Computed values

ωB97M-V//r²SCAN+rVV10 gives the reaction O-H* + O-BCl2* → (O)2BCl* + HCl (later ligand exchange; following O-H* + BCl3 → O-BCl2* + HCl; the grafted B is bonded to one O and one OH of the surface) on OH-covered a-SiO2 with 4.1 OH nm⁻² (slab model with a 1.45 nm² lateral cell) (remark: r2SCAN+rVV10 missed its lab check on barriers; one patch of a glass that a learned potential made) an E_act of 0.64 eV and a ΔE‡_rev (adsorbed products) of 0.94 eV.
r²SCAN+rVV10 predicts that PCl3 adsorbed on amorphous Si3N4 with surface densities of 4.3 NH2 and 4.3 NH per nm² (1.16 nm² of surface per supercell) (remark: not checked against measurements; one patch of a glass that a learned potential made; the adsorbed molecule has a nearly broken bond; the slab has a lower form) has an adsorption energy for molecular (undissociated) adsorption, negative if favourable of -0.88 eV.